Simulation summary

Ba2Ca3Fe3Al6 (R3m) was studied in PBE, where its largest spin moment on one atom equals 2.010 μB.

ZrNbTi₂O₈ (zirconium niobium titanium oxide) (C222, orthorhombic) was studied in r2SCAN, where its largest spin moment on one atom equals 0.346 μB.

Within HSE06, MnSnCl₆ (manganese tin chloride) (R3, rhombohedral) (ε_biax = +3% in the (0001) plane, all other strains zero) is found to have a largest spin moment on one atom of 4.558 μB.

Within r2SCAN, manganese(II) selenide (R3̄m, rhombohedral) (+1.5% equibiaxial strain in (0001)) is found to have a largest spin moment on one atom of 4.317 μB.

Within r2SCAN, MnFeAs₂O₇ (C2, monoclinic) is found to have a largest spin moment on one atom of 4.570 μB.

Within PBE, Hf₂TiVO₈ (hafnium titanium vanadium oxide) (P2/m, monoclinic) is found to have a largest spin moment on one atom of 0.999 μB.

Within LDA, intermetallic YCo₅ (P6/mmm, hexagonal) ([0001] axis strained uniaxially by -2.25%) (remark: doubtful: the smearing may have much effect on the result) is found to have a largest spin moment on one atom of 1.384 μB. When unstrained YCo5 (CaCu5 type, P6/mmm) is measured, the ordered moment is 1.72 μB (for Co, 3g site, neutron diffraction).

Within r2SCAN+rVV10, Hf2ZrVO8 (C2/m) is found to have a largest spin moment on one atom of 1.064 μB.